| Formula | Space group | Functional | Result |
|---|---|---|---|
| ZrBe | Cmcm | r2SCAN meta-GGA | shortest Be–Be distance 2.24 Å; nearest-neighbour bond length d(Zr–Be) 2.69 Å |
| Fr1 Te8 V5 | C2/m, monoclinic | r2SCAN+rVV10 | nearest-neighbour bond length d(V–Te) 2.66 Å; nearest-neighbour bond length d(Fr–Te) 3.80 Å |